First-principles data

According to r2SCAN meta-GGA, La1 Mo1 O4 (P21/c, no. 14) has a density of 6.18 g cm⁻³, a decomposition energy (negative if stable) of 75 meV atom⁻¹ and an energy of cohesion of 6.33 eV per atom.
At the r2SCAN meta-GGA level, Ag1 C16 Si15 (Cm, no. 8) shows a V/N of 10.6 Å³/atom.
According to r2SCAN+rVV10, Na6 Se7 Si2 (C2/c, no. 15) has a density of 3.29 g cm⁻³, a decomposition energy (negative if stable) of 1 meV atom⁻¹ and an energy of cohesion of 3.44 eV per atom. Experiment gives Na6 Se7 Si2 (monoclinic) a density of 3.24 g/cm³.
At the r2SCAN meta-GGA level, CuIn2PSe2 (I-4m2) shows a V/N of 25.0 Å³/atom.
According to r2SCAN+U, a neutral oxygen-site vacancy in Li1 Nb1 Ni1 O4 (P4322, no. 95) (O-rich) has a formation energy E_f of 5.54 eV.
At the r2SCAN meta-GGA level, Ag4 Ce3 Sn4 (Immm, no. 71) shows a V/N of 24.8 Å³/atom.
According to r2SCAN+rVV10, Ca5 Ge3 (I4/mcm, no. 140) has a density of 3.21 g cm⁻³, a decomposition energy (negative if stable) of 2 meV atom⁻¹, an energy of cohesion of 3.65 eV per atom and an electronic DOS g(EF) of 0.25 per eV per atom. As measured, it has a density of 3.16 g/cm³ (Cr5B3 type, single crystal, X-ray density).
According to HSE06 hybrid DFT, KTmHgS3 (Cmcm) (remark: 4f levels left out) has a calculated Eg of 2.95 eV.